{"compound": "Ga2In2SSe3", "system": "2D sheet", "method": "r2SCAN", "remark": "doubtful", "E_vac − E_CBM [eV]": 4.4}
{"compound": "PbSb2Te4", "system": "2D sheet", "method": "r2SCAN", "E_vac − E_CBM [eV]": 4.2}
{"compound": "MoSe6Te2W3", "system": "2D sheet", "method": "PBEsol", "remark": "doubtful", "E_vac − E_CBM [eV]": 3.5}
{"compound": "In2SeS", "system": "sheet", "method": "revPBE+D3(BJ)", "remark": "doubtful", "E_vac − E_CBM [eV]": 4.4}
{"compound": "lead(II) bromide", "system": "2D sheet", "method": "revPBE", "E_vac − E_CBM [eV]": 4.0}
{"compound": "Ge2SSe", "system": "2D sheet, +4% uniaxial strain along the shortest lattice vector", "method": "LDA", "E_vac − E_CBM [eV]": 3.8}
{"compound": "titanium(IV) sulfide", "system": "2D sheet", "method": "HSE06", "E_vac − E_CBM [eV]": 5.4}
{"compound": "S3SeW2", "system": "2D sheet, lattice parameters set to Ti2S3Se values", "method": "HSE06", "remark": "doubtful", "E_vac − E_CBM [eV]": 4.2}
{"compound": "GeBiSbS4", "system": "sheet, +0.8% biaxial strain in its plane", "method": "LAK", "remark": "doubtful", "E_vac − E_CBM [eV]": 5.8}
{"compound": "Al2ClN", "system": "2D sheet, isotropic in-plane strain of +3%", "method": "PBEsol", "E_vac − E_CBM [eV]": 2.9}
{"compound": "SSe3W2", "system": "2D sheet, -0.8% in-plane uniaxial strain perpendicular to the shortest lattice vector", "method": "HSE06@PBE", "remark": "doubtful", "E_vac − E_CBM [eV]": 3.4}
{"compound": "SnSSe", "system": "sheet, +2.4% biaxial strain in its plane", "method": "PBEsol", "remark": "doubtful", "E_vac − E_CBM [eV]": 5.2}
{"compound": "SSe2SnTeTi", "system": "2D sheet, isotropic in-plane strain of +0.5%", "method": "rSCAN", "E_vac − E_CBM [eV]": 5.7}
{"compound": "S6TiZr", "system": "2D sheet", "method": "LDA", "remark": "doubtful", "E_vac − E_CBM [eV]": 5.4}
{"compound": "SeTeW", "system": "2D sheet, εxx = +2.25%, other strain components zero, x ∥ shortest lattice vector", "method": "LDA", "remark": "doubtful", "E_vac − E_CBM [eV]": 4.2}
{"compound": "cadmium(II) iodide", "system": "2D sheet", "method": "PBE+D3(BJ)", "E_vac − E_CBM [eV]": 3.9}
{"compound": "CaO2Sn", "system": "2D sheet, isotropic in-plane strain of +1.6%", "method": "HSE06@PBE", "E_vac − E_CBM [eV]": 1.9}
{"compound": "GeSb2Te4", "system": "sheet", "method": "HSE03", "E_vac − E_CBM [eV]": 4.0}
{"compound": "GeI2", "system": "sheet", "method": "HSE06@PBE", "E_vac − E_CBM [eV]": 3.3}
{"compound": "zirconium diselenide", "system": "2D sheet, lattice parameters set to SnSe2 values", "method": "PBE", "E_vac − E_CBM [eV]": 5.1}
{"compound": "Bi2InSbS6", "system": "sheet", "method": "LDA", "remark": "doubtful", "E_vac − E_CBM [eV]": 5.5}
{"compound": "Bi2Sb2Se3Te3", "system": "2D sheet, isotropic in-plane strain of +0.8%", "method": "LDA", "E_vac − E_CBM [eV]": 5.1}
{"compound": "HfPtSSe3", "system": "2D sheet", "method": "r2SCAN", "remark": "doubtful", "E_vac − E_CBM [eV]": 4.9}
{"compound": "GeSe2Sn", "system": "2D sheet, isotropic in-plane strain of +3%", "method": "HSE06", "E_vac − E_CBM [eV]": 3.8}